formula, symmetry, theory, computed band gap [eV], expt.
SnO2, #137, r2SCAN+rVV10, 1.7, "SnO2 (rutile, P42/mnm): band gap 3.7 eV (0 K)"